Rb2SeBr4 (I4/mmm) (+2% biaxial strain in the (110) plane, other dimensions held) was studied in DFT (r2SCAN), where its calculated bandgap energy equals 2.10 eV.
Ta4NbW (C2/m) (biaxial ε∥ = +1.6%, (010) plane) was studied in DFT (r2SCAN), where its calculated bandgap energy equals 0.00 eV.
Within PBEsol+DMFT, KRhSe2 (R3m) is found to have a calculated bandgap energy of 1.22 eV.
Rh2PdSn (I4/mmm) was studied in r2SCAN+D3(BJ), where its calculated bandgap energy equals 0.00 eV.